Simulation summary

formula  case  functional  remark  E_seg at the most stable site (reference: most stable site in bulk Rh, negative = bound) [eV]
Mn solute at the Σ9 (221)[1-10] STGB in fcc Rh  solute coverage 1.15 atoms/nm²  DFT-PBEsol  the same calculation in r2SCAN missed its lab check  -0.06